Rb2P2S6 in Immm; r2SCAN+rVV10; field gradient Vzz (Rb): 2.55 ×10²¹ V/m²; field gradient's asymmetry (Rb): 0.46; quadrupole coupling size (Rb): 8.22 MHz; highest NQR line (Rb): 4.26 MHz; field gradient Vzz (P): -5.01 ×10²¹ V/m²; field gradient's asymmetry (P): 0.48
Sn₂AuMg₆ in No. 71; r2SCAN; energy of formation: -0.29 eV/atom